Simulation summary

rigid-ion Morse (force field) gives Ba3Ti2SnO9 (barium titanium tin oxide) (Cmmm) ((001) biaxial strain, ε = -1%) an atomic volume of 13 Å^3/atom.